a-InGaZnO4 at a low density of 4.75 g/cm³, O atom (neighbours Ga at 1.94 Å (which has 3 O), Zn at 2.10 Å (4 O), In at 2.22 Å (4 O), In at 2.35 Å (5 O); H at 1.90 Å; 1.9 Å from the defect) at an O vacancy holding two H (charge +1; as two H on metals; the missing O was bonded to 2 In and 1 Ga; nearest metals Ga at 1.7 Å, In at 2.0 Å, In at 2.4 Å, Ga at 3.3 Å and Zn at 3.9 Å)
functional: HSE06 on r2SCAN geometries
remark: a learned potential made the glass; the structure isn't a minimum in HSE06; this form is never the stable one in HSE06
isotropic ¹⁷O hyperfine coupling: -85.0 MHz
principal ¹⁷O hyperfine value (smallest in size): -51.0 MHz
principal ¹⁷O hyperfine value (middle in size): -52.0 MHz
principal ¹⁷O hyperfine value (largest in size): -152 MHz